DFT results

Compound & Symmetry & System & Functional & Result \\
\hline
VIn$_2$Ga$_2$ & Fmmm & - & r2SCAN & average DOS within approximately ±0.4 eV of the Fermi level 0.526 states/eV per atom; spin polarization near E$_F$ -34.07 %; maximum spin magnetic moment on a single atom 0.868 Bohr magnetons; ΔH$_{mix}$ relative to VGa$_4$ (Im$\bar{3}$m) and VIn$_4$ (Im$\bar{3}$m) 14.94 meV/atom \\
Pd2AuSi4 & R-3m & neutral Pd-on-Si antisite (6-fold site), 28-atom cell & HSE06 & average DOS within approximately ±0.4 eV of the Fermi level 0.287 states/eV per atom \\
Fe$_2$Pt$_4$Ni$_3$ & C2/m & - & PBEsol & mean separation ⟨d⟩ between iron and its 12 closest neighbors 2.629 Å \\
Ba$_2$Fe$_2$OSe$_2$F$_2$ & I4/mmm & (100) surface, 6.2 Å film & PBEsol & average DOS within approximately ±0.2 eV of the Fermi level 0.547 states/eV per atom; maximum spin magnetic moment on a single atom 3.090 Bohr magnetons \\